r2SCAN meta-GGA predicts that magnesium cadmium zinc telluride (MgCd3Zn3Te7) (space group R3m) has a density of 5.358 g/cm³, a mean distance to the nearest neighbour of 2.713 Å, a lattice constant a of 4.484 Å, a lattice constant c of 77.48 Å and a mean distance from the Te site to its 4 nearest neighbours of 2.755 Å. r2SCAN meta-GGA predicts that Hf2TiRh (space group P4/mmm) has a density of 11.55 g/cm³, a mean distance to the nearest neighbour of 2.843 Å, a lattice constant a of 3.252 Å, a lattice constant c of 6.900 Å and a mean distance from the Ti site to its 14 nearest neighbours of 3.103 Å. r2SCAN meta-GGA predicts that cadmium oxide (CdO) (space group P6_3/mmc) has a density of 6.871 g/cm³, a mean distance to the nearest neighbour of 2.242 Å, a lattice constant a of 3.883 Å, a lattice constant c of 4.753 Å and a shortest distance from Cd to another atom of 2.242 Å. In experiments on CdO (rock-salt, Fm-3m), the density is 8.15 g/cm³. HSE06+D3 gives Sc2SSe2 (space group R-3m) a density of 3.997 g/cm³, a mean distance to the nearest neighbour of 2.617 Å, a lattice constant a of 3.787 Å, a lattice constant c of 28.09 Å and a mean distance from the Sc site to its 6 nearest neighbours of 2.667 Å. HSE06 hybrid DFT predicts that tin oxide (SnO2) (space group I4/m) has a density of 5.553 g/cm³, a mean distance to the nearest neighbour of 2.049 Å, a lattice constant a of 10.65 Å, a lattice constant c of 3.181 Å and a mean distance from the Sn site to its 6 nearest neighbours of 2.070 Å. When SnO2 (rutile, P42/mnm) is measured, the density is 6.85 g/cm³. r2SCAN meta-GGA gives InGa3P2Bi2 (space group Pm) a density of 6.212 g/cm³, a mean distance to the nearest neighbour of 2.503 Å, a lattice constant a of 6.884 Å, a lattice constant b of 4.170 Å, a lattice constant c of 7.487 Å and a β of the conventional cell of 90.39 °. r2SCAN+D3(BJ) gives SnInPSe (space group P3m1) a density of 5.103 g/cm³, a mean distance to the nearest neighbour of 2.590 Å, a lattice constant a of 3.973 Å, a lattice constant c of 8.176 Å and a mean distance from the P site to its 3 nearest neighbours of 2.551 Å. r2SCAN meta-GGA gives RhCu (space group P4/mmm) a density of 10.75 g/cm³, a mean distance to the nearest neighbour of 2.612 Å, a lattice constant a of 2.668 Å, a lattice constant c of 3.612 Å and a mean distance from the Cu site to its 12 nearest neighbours of 2.631 Å. DFT (PBEsol) predicts that intermetallic MgGa5 (space group P-62m) has a density of 5.705 g/cm³, a mean distance to the nearest neighbour of 2.927 Å, a lattice constant a of 5.131 Å, a lattice constant c of 4.761 Å and a mean distance from the Ga site to its 12 nearest neighbours of 2.945 Å. r2SCAN+D3(BJ) gives cadmium aluminum sulfide (CdAl2S4) (space group R-3m) a density of 3.287 g/cm³, a mean distance to the nearest neighbour of 2.274 Å, a lattice constant a of 3.734 Å, a lattice constant c of 36.98 Å and a mean distance from the Cd site to its 6 nearest neighbours of 2.622 Å. Experimentally, CdAl2S4 (thiogallate, I-4) has a density of 3.06 g/cm³. r2SCAN meta-GGA gives intermetallic Pd10ZnCd (space group C2/m) a density of 11.39 g/cm³, a mean distance to the nearest neighbour of 2.726 Å, a lattice constant a of 9.181 Å, a lattice constant b of 8.313 Å, a lattice constant c of 4.813 Å and a β of the conventional cell of 99.61 °. HSE06 hybrid DFT gives Be2CdSSe2 (space group Cmc2_1) a density of 4.602 g/cm³, a mean distance to the nearest neighbour of 2.221 Å, a lattice constant a of 11.24 Å, a lattice constant b of 6.609 Å, a lattice constant c of 6.225 Å and a mean distance from the Cd site to its 4 nearest neighbours of 2.589 Å. rVV10 gives GeV2S4Se2 (space group P-3m1) a density of 4.293 g/cm³, a mean distance to the nearest neighbour of 2.435 Å, a lattice constant a of 3.411 Å, a lattice constant c of 17.69 Å and a mean distance from the Ge site to its 6 nearest neighbours of 2.433 Å. r2SCAN meta-GGA gives intermetallic Zr2Sn (space group I4/mcm) a density of 7.276 g/cm³, a mean distance to the nearest neighbour of 2.913 Å, a lattice constant a of 6.931 Å, a lattice constant c of 5.723 Å and a mean distance from the Sn site to its 10 nearest neighbours of 2.974 Å. r2SCAN meta-GGA gives mercury selenide (HgSe) (space group P4_2/mnm) a density of 7.420 g/cm³, a mean distance to the nearest neighbour of 2.638 Å, a lattice constant a of 7.551 Å, a lattice constant c of 4.389 Å and a mean distance from the Se site to its 4 nearest neighbours of 2.689 Å. Experimentally, HgSe (sphalerite, F-43m) has a density of 8.25 g/cm³. r2SCAN meta-GGA gives intermetallic Mg3Cu2In (space group P4/mmm) a density of 4.947 g/cm³, a mean distance to the nearest neighbour of 2.779 Å, a lattice constant a of 3.142 Å, a lattice constant c of 10.71 Å and a mean distance from the Cu site to its 13 nearest neighbours of 2.867 Å. r2SCAN meta-GGA predicts that SrAgAsO4 (space group Cmcm) has a density of 5.222 g/cm³, a mean distance to the nearest neighbour of 1.893 Å, a lattice constant a of 6.100 Å, a lattice constant b of 9.676 Å, a lattice constant c of 7.206 Å and a mean distance from the Sr site to its 6 nearest neighbours of 2.493 Å. r2SCAN meta-GGA gives CSi3Ge4 (space group P3m1) a density of 4.230 g/cm³, a mean distance to the nearest neighbour of 2.225 Å, a lattice constant a of 3.759 Å, a lattice constant c of 12.41 Å and a mean distance from the C site to its 4 nearest neighbours of 2.169 Å. DFT (PBEsol) gives Tl3BiSe3 (space group R3m) a density of 8.525 g/cm³, a mean distance to the nearest neighbour of 2.866 Å, a lattice constant a of 9.523 Å, a lattice constant c of 7.881 Å and a mean distance from the Bi site to its 3 nearest neighbours of 2.714 Å. r2SCAN meta-GGA predicts that tin niobium gallium nitride (Sn3NbGa2N2) (space group P3m1) has a density of 6.609 g/cm³, a mean distance to the nearest neighbour of 2.538 Å, a lattice constant a of 3.241 Å, a lattice constant c of 17.03 Å and a mean distance from the Sn site to its 3 nearest neighbours of 2.721 Å. DFT (PBEsol) predicts that lutetium zirconium nitride (LuZr2N3) (space group P-3m1) has a density of 9.125 g/cm³, a mean distance to the nearest neighbour of 2.289 Å, a lattice constant a of 3.247 Å, a lattice constant c of 7.961 Å and a mean distance from the Lu site to its 6 nearest neighbours of 2.327 Å. r2SCAN meta-GGA predicts that CaAgLaGa (space group F-43m) has a density of 5.670 g/cm³, a mean distance to the nearest neighbour of 3.237 Å, a lattice constant a of 7.475 Å and a mean distance from the Ag site to its 8 nearest neighbours of 3.237 Å. r2SCAN meta-GGA gives strontium calcium telluride (Sr2CaTe3) (space group P-3m1) a density of 4.598 g/cm³, a mean distance to the nearest neighbour of 3.284 Å, a lattice constant a of 4.669 Å, a lattice constant c of 11.44 Å and a mean distance from the Te site to its 6 nearest neighbours of 3.303 Å. r2SCAN meta-GGA predicts that cadmium aluminum oxide (CdAl4O7) (space group C2/c) has a density of 3.780 g/cm³, a mean distance to the nearest neighbour of 1.791 Å, a lattice constant a of 12.63 Å, a lattice constant b of 8.854 Å, a lattice constant c of 5.416 Å and a β of the conventional cell of 105.4 °.